Task: estimate the DFT (PBE) result for Y$_{3}$Fe$_{3}$Bi$_{4}$ (Fdd2, orthorhombic).
Answer: maximum local spin moment 2.200 μB

Task: estimate the r2SCAN meta-GGA result for NaMnVF$_{6}$ (P4$_{2}$nm, tetragonal) (biaxially strained by +0.5% in the (001) plane).
Answer: maximum local spin moment 4.604 μB, strain energy per atom 0.116 meV per atom and mean in-plane stress σ$_{∥}$ (positive = tensile) 0.613 GPa

Task: estimate the DFT (PBEsol) result for HfTiNb$_{2}$O$_{8}$ (I$\bar{4}$2m, tetragonal) (remark: doubtful).
Answer: maximum local spin moment 0.703 μB

Task: estimate the r2SCAN meta-GGA result for Mn$_{9}$Co$_{2}$ZnO$_{16}$ (C2, monoclinic).
Answer: maximum local spin moment 4.420 μB

Task: estimate the r2SCAN meta-GGA result for CuNiAs2O7 (P21).
Answer: maximum local spin moment 1.700 μB

Q: What does PBE+U give for GdIr$_{4}$Ge$_{12}$ (Im$\bar{3}$, cubic)?
A: The maximum local spin moment is 6.910 μB.

Q: What does DFT (PBE) give for InFe2GaO6 (P-3m1) (-0.75% biaxial strain in the (10-10) plane)?
A: The maximum local spin moment is 2.362 μB and the mean in-plane stress σ$_{∥}$ (positive = tensile) is 1.927 GPa.

Task: estimate the PBE+U result for Li$_{6}$CuVF$_{12}$ (R$\bar{3}$, rhombohedral).
Answer: maximum local spin moment 1.010 μB